DFT results

At the ωB97M-V//r²SCAN+rVV10 level, the etch step (*O)2SiF(OH) + HCl(g) → (*O)SiClF(OH) + *OH (HCl breaking the Si-O back bond) on a-SiO2 surface, OH coverage 4.1 nm⁻² (one Si at the site coordinated before the step to F at 1.59 Å and O at 1.59, 1.61 and 1.63 Å, 1.45 nm² simulation cell) (remark: not checked against measurements; one patch of a glass that a learned potential made; one site of one small amorphous model; the reference surface relaxed to a lower form; the surface is metastable, as it has a lower form) shows an adsorption energy before reaction (negative if bound) of -0.42 eV, a reaction energy with the separated reactants as the zero of energy of 0.31 eV and a reaction energy ΔE = E(product) − E(separated reactants), most favorable site found of -0.08 eV.
At the rev-vdW-DF2//r²SCAN+rVV10 level, the reaction SiH2Cl2(g) → SiHCl2* + H* (dissociative adsorption) at the two atoms of one dimer (bare Ge and bare Ge) on clean Si(001)-2×1, with its top layer of Ge (2.36 nm² cell) (remark: not checked against measurements) shows an adsorption energy before reaction (negative if bound) of -0.44 eV and a reaction energy with the separated reactants as the zero of energy, to the product of -1.51 eV.